Crystal; Symmetry; Method; Result; experiment
CaY₂O₄; Fd-3m; r2SCAN; "ρ 4.23 g/cm3; signed distance to the hull of all other phases (positive above) 56 meV per atom; cohesion energy 6.72 eV atom⁻¹"; -
Nd₂Co₃Al₉; Cmcm; r2SCAN; "ρ 5.21 g/cm3; signed distance to the hull of all other phases (positive above) 24 meV per atom; Fermi-level density of states 0.45 per eV per atom"; -
BaCd₄Ge₂; Cmmm; r2SCAN; "ρ 7.23 g/cm3; signed distance to the hull of all other phases (positive above) 22 meV per atom; cohesion energy 2.30 eV atom⁻¹; Fermi-level density of states 0.26 per eV per atom"; -
GaN; -; r2SCAN; "ρ 6.09 g/cm3; signed distance to the hull of all other phases (positive above) -625 meV per atom; cohesion energy 4.44 eV atom⁻¹"; density = 6.15 g/cm³ (298 K), cohesive energy = 203 kcal/mol (heat of atomisation at 298 K)
NbWNi₆; Pmm2; r2SCAN; "ρ 11.07 g/cm3; signed distance to the hull of all other phases (positive above) -5 meV per atom; cohesion energy 5.47 eV atom⁻¹; Fermi-level density of states 0.58 per eV per atom"; -
SrAg₂Sn₂; I4/mmm; r2SCAN; "ρ 7.00 g/cm3; signed distance to the hull of all other phases (positive above) -15 meV per atom; Fermi-level density of states 0.31 per eV per atom"; -
CrTiVTe₄; Cm; r2SCAN; "ρ 6.26 g/cm3; signed distance to the hull of all other phases (positive above) 12 meV per atom; cohesion energy 3.78 eV atom⁻¹; Fermi-level density of states 0.31 per eV per atom"; -
TlGaSe3; P21/c; r2SCAN+rVV10; "ρ 5.98 g/cm3; signed distance to the hull of all other phases (positive above) 47 meV per atom; cohesion energy 3.19 eV atom⁻¹"; -